Pt5 Y1 (P6/mmm) by r2SCAN -> unscreened Drude plasma frequency ħω_p 5.41 eV, minimum Drude plasma frequency over polarization directions 4.76 eV, lowest plasmon frequency 21.32 eV, plasmonic figure of merit −ε′/ε″ at 633 nm 0.33, solar absorptance αs (opaque) 32 %, visible transmittance T_vis at a film thickness of 10 nm 20 %
Ca2 Cl6 Mn1 (Pnnm) by r2SCAN+U+rVV10 -> μ_Mn 4.50 μB